We ran GGA-PBEsol on Nb3C2 [R3m, no. 160] (in the Zr3C2 lattice) and found that its D(E) averaged from about 0.2 eV below to about 0.2 eV above E_F is 0.586 states/eV per atom, its direction-averaged Drude plasma frequency is 3.960 eV, its basal-plane Drude plasma energy ħω_p is 4.219 eV, its ω_p ∥ c is 3.385 eV, its bulk resistivity × MFP, directional mean is 13.20 10⁻¹⁶ Ω m² and its basal-plane resistivity scaling figure of merit (ρ_0λ) is 12.04 10⁻¹⁶ Ω m². We ran GGA-PBEsol on ordered Sn0.5Ge0.5 [P-3m1, no. 164] and found that its D(E) averaged from about 0.2 eV below to about 0.2 eV above E_F is 0.244 states/eV per atom and its mean carrier speed at the Fermi energy is 4.469 10⁵ m/s. When VZn2 [P6/mmm, no. 191] (in the VCu2 lattice) is calculated with LDA, the D(E) averaged from about 0.2 eV below to about 0.2 eV above E_F is 1.075 states/eV per atom, the mean carrier speed at the Fermi energy is 3.144 10⁵ m/s, the near-E_F spin polarization is 18.44 % and the max. atomic spin moment m_s is 0.669 μ_B. We ran MS-PBEl on La2AgSi [Fm-3m] and found that its D(E) averaged from about 0.2 eV below to about 0.2 eV above E_F is 0.952 states/eV per atom and its mean carrier speed at the Fermi energy is 2.320 10⁵ m/s.